Simulation summary

1. Br5Cs2Rb2Tl [No. 5]: MACE-MPA-0 (machine-learned potential) volume per atom 45.0 Å^3/atom
2. LaGa6Al [P4/mmm]: WC volume per atom 19.9 Å^3/atom
3. CaInOSr2 [No. 123]: r²SCAN volume per atom 26.5 Å^3/atom
4. As2BaGeO8 [No. 12], +0.5% (001) biaxial strain: r²SCAN volume per atom 14.1 Å^3/atom
5. Al6CuRu [No. 225]: DFT-LDA volume per atom 13.9 Å^3/atom
6. F6NaRhSr [No. 149]: r²SCAN+SOC volume per atom 15.1 Å^3/atom
7. In2SSnTe4 [No. 1]: GGA-PBEsol volume per atom 35.7 Å^3/atom
8. PdSeO4 [C2/c], +3.6% uniaxial strain along [100]: GGA-PBEsol volume per atom 15.7 Å^3/atom
9. O4Pb3Sr [No. 221]: GGA-PBEsol volume per atom 17.2 Å^3/atom
10. Cu3Pt [No. 139]: PET-OMAD-S (machine-learned potential) volume per atom 12.3 Å^3/atom
11. AlCNSi [No. 156], ε_[11-20] = -1.6%, uniaxial: PET-OMAD-S (machine-learned potential) volume per atom 10.3 Å^3/atom
12. ordered In0.75Al0.25As [No. 38]: PET-OMat-S+D3(BJ) (machine-learned potential) volume per atom 27.0 Å^3/atom